Calculated properties

Formula, Space group, Case, Theory, Result
ordered NbW0.5Mo0.5Se4, No. 25, -, r2SCAN+D3(BJ), "near-Fermi-level density of states (DOS, window half-width ≈ 0.4 eV) 0.475 states/eV per atom"
TiVMnCu, No. 99, -, DFT (PBEsol), "near-Fermi-level density of states (DOS, window half-width ≈ 0.2 eV) 1.063 states/eV per atom; average electron speed at the Fermi level 2.216 10⁵ m/s"
FeZn13, No. 12, -, DFT (PBEsol), d_min(Fe–first shell) 2.506 angstrom; longest Fe–X distance (X = first-shell neighbor) 2.552 angstrom
LiTl2InF6, No. 225, -1% uniaxial strain along [001], PBE0@PBE, calculated Eg (direct) 5.978 eV